DFT results

- Si replacing Mo at the coincidence heterointerface of the tetragonal polymorph of MoSi2, (110) face, and the Ta-terminated (0001) face of WC-prototype TaN, 0.71 nm² per antisite atom, 4:9 surface unit cells, rotation angle 0.1°, misfit strains of 2.8% and 2.5% taken up by TaN: DFT (PBEsol) (remark: the same calculation in r2SCAN missed its lab check; an idealized interface, with no sites tried inside the TaN; the conductor would break within itself first) Rice-Wang change in the work of separation per antisite atom (negative if embrittling) (antisite atom on the TaN fracture surface) -0.70 eV
- Ir substituting for Al at the metastable form of the coincidence interface of IrAl(110) with O-terminated α-quartz SiO2(0001), 1.27 nm² per antisite atom, 10:6 surface unit cells, rotation angle 0°, misfit strains of 1.4% and -0.6% taken up by SiO2: RPBE (remark: the same calculation in r2SCAN missed its lab check; an idealized interface, with no sites tried inside the SiO2; the partner has distorted; the clean interface may be only metastable; the conductor would break within itself first; the fracture surfaces are metastable; the bare oxygen-rich face may have a lower form) Rice-Wang change in the work of separation per antisite atom (negative if embrittling) (antisite atom on the IrAl fracture surface) -0.67 eV
- Co substituting for Si at the coincidence interface of B20 CoSi(001) with two sheets of graphene, Γ_antisite = 1/(0.77 nm²), surface cells 4:15, twist θ = 15°, graphene strain ε = 0.8% and -3%: RPBE+D4 (remark: the same calculation in r2SCAN missed its lab check; an idealized interface, with no sites tried inside the graphene; the interface was relaxed in a higher electronic state; the host has moments that may be an artifact) Rice-Wang change in the work of separation per antisite atom (negative if embrittling) (antisite atom on the CoSi fracture surface) 0.00 eV
- substitutional Sc on the Al site at the Al3Sc(111)/Ru(0001) coincidence interface, antisite density one per 0.87 nm², 3:13 coincidence cell, 16.1° rotation, Ru strained by 2.7% and 2.7%: DFT (r2SCAN) (remark: this method missed its lab check; an idealized interface, with no sites tried inside the Ru; the conductor would break within itself first) Rice-Wang change in the work of separation per antisite atom (negative if embrittling) (antisite atom on the Ru fracture surface) -0.28 eV, change in the work of separation per area (antisite atom on the Ru fracture surface) -0.05 J/m²
- Co-site Si at the commensurate B20 CoSi(001)/TiN(111) heterointerface, N-terminated on the TiN side, 1.15 nm² per antisite atom, 6:15 surface unit cells, rotation angle 0°, misfit strains of 1.5% and -2.4% taken up by TiN: DFT (r2SCAN) (remark: this method missed its lab check; an idealized interface, with no sites tried inside the TiN; may not be fully relaxed; the host has moments that may be an artifact; the interface was relaxed in a higher electronic state) Rice-Wang change in the work of separation per antisite atom (negative if embrittling) (antisite atom on the TiN fracture surface) -0.98 eV, change in the work of separation per area (antisite atom on the TiN fracture surface) -0.14 J/m²
- silicon substituted for nickel at the (111) twin boundary in MnP-structured NiSi, interface area per antisite atom A = 1.14 nm²: DFT (PBEsol) (remark: not checked against measurements; the cut leaves faces that lie above the crystal's plain ones) Rice-Wang change in the work of separation per antisite atom (negative if embrittling) (antisite atom left where the cleavage finds it) -0.56 eV
- Si substituting for Ti at the coincidence interface of C54 TiSi2(001) with two sheets of graphene, one antisite atom per 0.59 nm², matched at 1:4 surface cells, rotated by 0.1°, graphene strained by -2.8% and -3.4%, with a the shortest axis and c the longest: RPBE+D4 (remark: the same calculation in r2SCAN missed its lab check; an idealized interface, with no sites tried inside the graphene) Rice-Wang change in the work of separation per antisite atom (negative if embrittling) (antisite atom on the TiSi2 fracture surface) -0.19 eV
- Mo substituting for Si at the (103)[010] symmetric tilt grain boundary in C11b MoSi2, one antisite atom per 0.99 nm²: DFT (r2SCAN) (remark: not checked against measurements) Rice-Wang change in the work of separation per antisite atom (negative if embrittling) (antisite atom at its most stable site on either fracture surface) -0.90 eV, change in the work of separation per area (antisite atom at its most stable site on either fracture surface) -0.15 J/m², free-surface segregation energy from a substitutional site in bulk MoSi2 (negative if bound) (antisite atom at its most stable site on either fracture surface) -2.55 eV
- Co substituting for Si at the coincidence interface of B20 CoSi(001) with bcc Ta(110), antisite density one per 1.15 nm², 6:15 coincidence cell, 1° rotation, Ta strained by 2.7% and -3.2%: DFT (r2SCAN) (remark: this method missed its lab check; an idealized interface, with no sites tried inside the Ta; a lower structure may exist; the host has moments that may be an artifact; the interface was relaxed in a higher electronic state; the conductor would break within itself first) Rice-Wang change in the work of separation per antisite atom (negative if embrittling) (antisite atom on the Ta fracture surface) 1.69 eV, change in the work of separation per area (antisite atom on the Ta fracture surface) 0.24 J/m²
- Co-for-Si substitution at the Σ5 (310)[001] STGB of fluorite CoSi2, interface area per antisite atom A = 0.89 nm²: DFT (r2SCAN) (remark: not checked against measurements; the host has moments that may be an artifact; the fracture surfaces are metastable) Rice-Wang change in the work of separation per antisite atom (negative if embrittling) (antisite atom at its most stable site on either fracture surface) -0.67 eV, change in the work of separation per area (antisite atom at its most stable site on either fracture surface) -0.12 J/m², free-surface segregation energy from a substitutional site in bulk CoSi2 (negative if bound) (antisite atom at its most stable site on either fracture surface) -1.83 eV
- Al substituting for Cu at the coincidence interface of Al-terminated θ-CuAl2(001) with two sheets of graphene, Γ_antisite = 1/(1.08 nm²), surface cells 3:20, twist θ = 15°, graphene strain ε = 3.5% and -0.4%: RPBE+D4 (remark: the same calculation in r2SCAN missed its lab check; an idealized interface, with no sites tried inside the graphene) Rice-Wang change in the work of separation per antisite atom (negative if embrittling) (antisite atom on the CuAl2 fracture surface) 0.03 eV
- substitutional Al on the Ru site at the RuAl(110)/Ti(0001) coincidence interface, antisite density one per 1.26 nm², 10:18 coincidence cell, 5.3° rotation, Ti strained by -2.2% and -4.2%: DFT (r2SCAN) (remark: this method missed its lab check; an idealized interface, with no sites tried inside the Ti; a lower structure may exist; a lower, rearranged form isn't counted; the conductor would break within itself first) Rice-Wang change in the work of separation per antisite atom (negative if embrittling) (antisite atom on the RuAl fracture surface) -1.27 eV, change in the work of separation per area (antisite atom on the RuAl fracture surface) -0.16 J/m²
- Si substituting for Ni at the Σ5 (310)[001] symmetric tilt grain boundary in fluorite NiSi2, one antisite atom per 0.92 nm²: RPBE (remark: not checked against measurements; the fracture surfaces are metastable; the cut leaves faces that lie above the crystal's plain ones) Rice-Wang change in the work of separation per antisite atom (negative if embrittling) (antisite atom at its most stable site on either fracture surface) -0.74 eV
- Si substituting for Mo at the coincidence interface of tetragonal MoSi2(110) with Ti(0001), antisite density one per 0.71 nm², 4:9 coincidence cell, 0.1° rotation, Ti strained by 2.8% and 2.5%: DFT (PBEsol) (remark: the same calculation in r2SCAN missed its lab check; an idealized interface, with no sites tried inside the Ti; a lower, rearranged form isn't counted; the conductor would break within itself first) Rice-Wang change in the work of separation per antisite atom (negative if embrittling) (antisite atom on the Ti fracture surface) 0.25 eV
- θ-CuAl2 with Cu substituted on Al sites at the (112)[1-10] symmetric tilt grain boundary, interface area per antisite atom A = 0.83 nm²: DFT (PBEsol) (remark: not checked against measurements; the fracture surfaces are metastable) Rice-Wang change in the work of separation per antisite atom (negative if embrittling) (antisite atom at its most stable site on either fracture surface) -0.11 eV
- Ni substituting for Al at the Σ3 (112)[1-10] symmetric tilt grain boundary in CsCl-type NiAl, one antisite atom per 0.80 nm²: RPBE (remark: not checked against measurements) Rice-Wang change in the work of separation per antisite atom (negative if embrittling) (antisite atom at its most stable site on either fracture surface) 0.34 eV
- Al substituting for Ni at the coincidence interface of NiAl(110) with Ru(0001), one antisite atom per 0.93 nm², matched at 8:15 surface cells, rotated by 30°, Ru strained by -0.2% and -2.2%: RPBE (remark: the same calculation in r2SCAN missed its lab check; an idealized interface, with no sites tried inside the Ru; the conductor would break within itself first) Rice-Wang change in the work of separation per antisite atom (negative if embrittling) (antisite atom on the Ru fracture surface) 0.54 eV
- Si-for-W substitution at the (114)[1-10] symmetric tilt grain boundary in WSi2 with the C11b structure, interface area per antisite atom A = 0.82 nm²: DFT (PBEsol) (remark: not checked against measurements) Rice-Wang change in the work of separation per antisite atom (negative if embrittling) (antisite atom at its most stable site on either fracture surface) -2.13 eV
- Al substituting for Cu at the metastable form of the coincidence interface of Al-terminated θ-CuAl2(001) with Ta-terminated WC-type TaN(0001), 1.08 nm² per antisite atom, 3:15 surface unit cells, rotation angle 15°, misfit strains of 0.1% and -3.7% taken up by TaN: DFT (PBEsol) (remark: the same calculation in r2SCAN missed its lab check; an idealized interface, with no sites tried inside the TaN; the clean interface may be only metastable; the fracture surfaces are metastable; a lower, rearranged form on a fracture surface isn't counted; the conductor would break within itself first) Rice-Wang change in the work of separation per antisite atom (negative if embrittling) (antisite atom on the TaN fracture surface) 0.03 eV
- Ru-site Al at the [1-10] symmetric tilt Σ3 (111) grain boundary in CsCl-type RuAl, interface area per antisite atom A = 0.62 nm²: DFT (PBEsol) (remark: not checked against measurements; the fracture surfaces are metastable) Rice-Wang change in the work of separation per antisite atom (negative if embrittling) (antisite atom at its most stable site on either fracture surface) -2.16 eV
- Si substituting for Mo at the coincidence interface of tetragonal MoSi2(110) with β-Si3N4(0001), 0.53 nm² per antisite atom, 3:1 surface unit cells, rotation angle 29.9°, misfit strains of 3.1% and 2.8% taken up by Si3N4: DFT (PBEsol) (remark: the same calculation in r2SCAN missed its lab check; an idealized interface, with no sites tried inside the Si3N4; the two sides sheared, so it depends on the coverage; the fracture surfaces are metastable; includes a transfer of charge that parted faces wouldn't have) Rice-Wang change in the work of separation per antisite atom (negative if embrittling) (antisite atom on the Si3N4 fracture surface) 0.34 eV
- substitutional Rh at the Al site of the Σ5 (310)[001] symmetric tilt grain boundary in CsCl-type RhAl, interface area per antisite atom A = 0.84 nm²: DFT (r2SCAN) (remark: not checked against measurements) Rice-Wang change in the work of separation per antisite atom (negative if embrittling) (antisite atom at its most stable site on either fracture surface) 0.02 eV, change in the work of separation per area (antisite atom at its most stable site on either fracture surface) 0.00 J/m², free-surface segregation energy from a substitutional site in bulk RhAl (negative if bound) (antisite atom at its most stable site on either fracture surface) -1.01 eV
- Sc_Al substitutional defect at the coincidence-site interface of Al3Sc(111) and Ta-terminated WC-structured TaN(0001), 0.87 nm² per antisite atom, 1:4 surface unit cells, rotation angle 0°, misfit strains of -1.6% and -1.6% taken up by TaN: DFT (PBEsol) (remark: the same calculation in r2SCAN missed its lab check; an idealized interface, with no sites tried inside the TaN; the conductor would break within itself first) Rice-Wang change in the work of separation per antisite atom (negative if embrittling) (antisite atom on the TaN fracture surface) -0.21 eV
- Ni substituting for Si at the metastable form of the coincidence interface of Si-terminated NiSi2(111) with O-terminated α-quartz SiO2(0001), one antisite atom per 0.88 nm², matched at 7:4 surface cells, rotated by 19.1°, SiO2 strained by 2.4% and 2.4%: RPBE (remark: the same calculation in r2SCAN missed its lab check; an idealized interface, with no sites tried inside the SiO2; the partner has distorted; the clean interface may be only metastable; the fracture surfaces are metastable; the conductor would break within itself first; the bare oxygen-rich face may have a lower form) Rice-Wang change in the work of separation per antisite atom (negative if embrittling) (antisite atom on the NiSi2 fracture surface) -1.15 eV
- Co_Si at the CoSi2(111)/3C-SiC(111) coincidence interface with Si termination on both sides, 1.10 nm² per antisite atom, 9:13 surface unit cells, rotation angle 13.9°, misfit strains of 1.5% and 1.5% taken up by SiC: RPBE (remark: the same calculation in r2SCAN missed its lab check; an idealized interface, with no sites tried inside the SiC) Rice-Wang change in the work of separation per antisite atom (negative if embrittling) (antisite atom on the CoSi2 fracture surface) -0.94 eV
- Ti substituting for Si at the metastable form of the coincidence interface of C54 TiSi2(001) with N-terminated TiN(111), interfacial area of 1.38 nm² per antisite, 7:19 surface-cell matching, rotated 4.2°, strains of -3.1% and -3.6% applied to TiN, a the shortest and c the longest lattice axis: DFT (r2SCAN) (remark: this method missed its lab check; an idealized interface, with no sites tried inside the TiN; the clean interface may be only metastable; the fracture surfaces are metastable; the host has moments that may be an artifact; the conductor would break within itself first) Rice-Wang change in the work of separation per antisite atom (negative if embrittling) (antisite atom on the TiN fracture surface) -1.98 eV, change in the work of separation per area (antisite atom on the TiN fracture surface) -0.23 J/m²
- Si substituting for Mo at the coincidence interface of tetragonal MoSi2(110) with bcc Ta(110), antisite density one per 1.06 nm², 3:7 coincidence cell, 24.7° rotation, Ta strained by 1.4% and -3.1%: DFT (PBEsol) (remark: the same calculation in r2SCAN missed its lab check; an idealized interface, with no sites tried inside the Ta; the conductor would break within itself first) Rice-Wang change in the work of separation per antisite atom (negative if embrittling) (antisite atom on the MoSi2 fracture surface) -1.40 eV
- Si substituting for Ti at the (011) twin boundary in C54 TiSi2, one antisite atom per 1.13 nm², with a the shortest axis and c the longest: DFT (r2SCAN) (remark: not checked against measurements; the fracture surfaces are metastable) Rice-Wang change in the work of separation per antisite atom (negative if embrittling) (antisite atom at its most stable site on either fracture surface) -2.67 eV, change in the work of separation per area (antisite atom at its most stable site on either fracture surface) -0.38 J/m², free-surface segregation energy from a substitutional site in bulk TiSi2 (negative if bound) (antisite atom at its most stable site on either fracture surface) -3.52 eV
- Co substituting for Si at the coincidence interface of B20 CoSi(001) with Ru(0001), one antisite atom per 0.96 nm², matched at 5:15 surface cells, rotated by 11.6°, Ru strained by 2.5% and -1.4%: RPBE (remark: the same calculation in r2SCAN missed its lab check; an idealized interface, with no sites tried inside the Ru; the interface was relaxed in a higher electronic state; the host has moments that may be an artifact; the conductor would break within itself first) Rice-Wang change in the work of separation per antisite atom (negative if embrittling) (antisite atom on the Ru fracture surface) 1.67 eV
- Co substituting for Al at the coincidence interface of CoAl(110) with Si-terminated 3C-SiC(111), 0.90 nm² per antisite atom, 8:11 surface unit cells, rotation angle 12.4°, misfit strains of 3.1% and -3.3% taken up by SiC: DFT (PBEsol) (remark: the same calculation in r2SCAN missed its lab check; an idealized interface, with no sites tried inside the SiC; the host has moments that may be an artifact; the interface was relaxed in a higher electronic state) Rice-Wang change in the work of separation per antisite atom (negative if embrittling) (antisite atom on the CoAl fracture surface) 0.33 eV
- aluminum on Ru sites in the RuAl(110) / N-terminated TiN(111) coincidence interface, 1.64 nm² per antisite atom, 13:21 surface unit cells, rotation angle 11.3°, misfit strains of 1.7% and -1.2% taken up by TiN: RPBE (remark: the same calculation in r2SCAN missed its lab check; an idealized interface, with no sites tried inside the TiN) Rice-Wang change in the work of separation per antisite atom (negative if embrittling) (antisite atom on the RuAl fracture surface) 0.24 eV
- Al substituting for Sc at the coincidence interface of Al3Sc(111) with two sheets of graphene, Γ_antisite = 1/(0.87 nm²), surface cells 3:16, twist θ = 30°, graphene strain ε = 1.8% and 1.8%: r²SCAN+rVV10 (remark: the same calculation in r2SCAN missed its lab check; an idealized interface, with no sites tried inside the graphene) Rice-Wang change in the work of separation per antisite atom (negative if embrittling) (antisite atom on the graphene fracture surface) 3.42 eV, change in the work of separation per area (antisite atom on the graphene fracture surface) 0.63 J/m²